Q: What does r²SCAN give for Ba5Ta2O9(O2) (space group C2/c, no. 15)?
A: The shear modulus G is 39.2 GPa, the Young's modulus of elasticity is 102 GPa, the Poisson ratio is 0.30, the ρ is 6.95 g/cm³, the incompressibility K is 80.8 GPa and the A^U is 0.47.

Q: What does r2SCAN+U give for Sr2MnTaO6 (space group P2_1/c, no. 14)?
A: The shear modulus G is 77.7 GPa, the Young's modulus of elasticity is 200 GPa, the Poisson ratio is 0.29, the ρ is 6.71 g/cm³, the incompressibility K is 155 GPa and the A^U is 0.40.

Q: What does r²SCAN give for LaYPd4Ga2 (space group P-6m2, no. 187)?
A: The shear modulus G is 34.0 GPa, the Young's modulus of elasticity is 91.8 GPa, the Poisson ratio is 0.35, the ρ is 8.41 g/cm³, the incompressibility K is 101 GPa and the A^U is 0.17.

Q: What does r²SCAN give for Zr3TiIn2 (space group Cmmm)?
A: The shear modulus G is 42.3 GPa, the Young's modulus of elasticity is 111 GPa, the Poisson ratio is 0.31, the ρ is 7.09 g/cm³, the incompressibility K is 99.0 GPa and the A^U is 2.3.

Task: estimate the r²SCAN result for SrYGa3 (space group Cmcm).
Answer: shear modulus G 38.8 GPa, Young's modulus of elasticity 95.2 GPa, Poisson ratio 0.23, ρ 5.18 g/cm³, incompressibility K 57.7 GPa and A^U 0.15

Task: estimate the r2SCAN+rVV10 result for Cs2NaAs (space group P6_3/mmc, no. 194).
Answer: shear modulus G 8.3 GPa, Young's modulus of elasticity 20.9 GPa, Poisson ratio 0.26, ρ 3.87 g/cm³, incompressibility K 13.7 GPa and A^U 0.73

Task: estimate the r2SCAN+rVV10 result for ZrP2Se6 (space group P42/m).
Answer: shear modulus G 14.7 GPa, Young's modulus of elasticity 36.8 GPa, Poisson ratio 0.26, ρ 4.29 g/cm³, incompressibility K 22.1 GPa and A^U 2.3

Task: estimate the r²SCAN result for Sr2Ni3CuGe2 (space group P3m1).
Answer: shear modulus G 35.8 GPa, Young's modulus of elasticity 92.9 GPa, Poisson ratio 0.30, ρ 6.02 g/cm³, incompressibility K 72.9 GPa and A^U 2.5